Computed values

| Compound | Case | Theory | Bond length from Hf to the ligand's O on N [Å] | Bond length from Hf to the ligand's carbonyl O [angstrom] | Hf–OH distance [angstrom] | Shortest Hf–O(water) distance [angstrom] | Maximum Hf–O(water) bond length [angstrom] |
|---|---|---|---|---|---|---|---|
| [Hf(C2H4NO2)(OH)(H2O)4]2+ cation in aqueous media | pentagonal bipyramidal, singlet, ligand bound by 1 O on N and 1 carbonyl O, protonated at amide N; ligand, in any protonation state: acetohydroxamate | B3LYP-D4/C-PCM with no outer waters | 2.121 | 2.176 | 1.928 | 2.245 | 2.292 |